At the PBEsol level, WMoO$_6$ (tungsten molybdenum oxide) (P2$_1$) (remark: doubtful) shows a conduction-band effective mass of 0.50 mₑ.